DFT results

Si3 Sn1 [P3m1] was studied in DFT-PBEsol, where its B0 equals 74 GPa.
Hf1 Pd1 Si1 [F-43m] was studied in DFT (r2SCAN), where its formation enthalpy equals -0.8 eV atom⁻¹.